Computed values

## layered hexagonal phase of GaN with a gadolinium cation fraction of 8.33%, constrained to stay flat, ε_xx = ε_yy = -1% referred to the wurtzite phase's (0001) plane, one SQS realization, Ga44Gd4N48
HSE06 on r²SCAN+rVV10 geometries results
remark: this method missed its lab check; 4f levels left out
calculated band gap (counting any defect levels): 3.10 eV

## an isolated pair of neutral Se and Cs atoms, lowest electronic state found, spin-unrestricted
scalar-relativistic r²SCAN results
S² expectation value at an internuclear distance of 0.7 Å: 0.75
S² expectation value at an internuclear distance of 0.8 Å: 0.75
S² expectation value at an internuclear distance of 0.9 Å: 0.75
S² expectation value at an internuclear distance of 1 Å: 0.75
S² expectation value at an internuclear distance of 1.1 Å: 0.75
S² expectation value at an internuclear distance of 1.2 Å: 0.75